Compound	Symmetry	Theory	Result
(001) tetragonal Ca1 Co1 Si1 surface	P4/nmm, No. 129	learned potential, on a structure that it relaxed and DFT didn't	machine-learning force field (MLFF) adsorption energy ΔE_ads of H at a geometry relaxed only with the MLFF -0.13 eV; machine-learning force field (MLFF) adsorption energy ΔE_ads of N at a geometry relaxed only with the MLFF -0.90 eV; hydrogen adsorption energy minus nitrogen adsorption energy from a machine-learning force field (MLFF), on an MLFF-optimised structure not optimised by DFT 0.76 eV
(001) tetragonal Cu3 Mo2 Nb1 Ti2 surface	P4/mmm, No. 123	learned potential, on a structure that it relaxed and DFT didn't	machine-learning force field (MLFF) adsorption energy ΔE_ads of H at a geometry relaxed only with the MLFF -0.53 eV; ML-potential ΔE_ads(CH3) on the ML-relaxed, not DFT-relaxed, structure 0.68 eV; MLIP adsorption energy of H relative to that of CH3 (MLIP-relaxed structure, no DFT relaxation) -1.20 eV
(151) orthorhombic Cu3 Ni1 Zn1 surface	Cmmm, No. 65	learned potential, on a structure that it relaxed and DFT didn't	machine-learning force field (MLFF) adsorption energy ΔE_ads of H at a geometry relaxed only with the MLFF -0.52 eV; ML-potential ΔE_ads(CH3) on the ML-relaxed, not DFT-relaxed, structure 0.60 eV; MLIP adsorption energy of H relative to that of CH3 (MLIP-relaxed structure, no DFT relaxation) -1.12 eV
(001) tetragonal Mg1 Ni1 Si1 surface	P4/nmm, No. 129	learned potential, on a structure that it relaxed and DFT didn't	machine-learning force field (MLFF) adsorption energy ΔE_ads of H at a geometry relaxed only with the MLFF -0.31 eV; ML-potential ΔE_ads(CH3) on the ML-relaxed, not DFT-relaxed, structure 0.47 eV; MLIP adsorption energy of H relative to that of CH3 (MLIP-relaxed structure, no DFT relaxation) -0.78 eV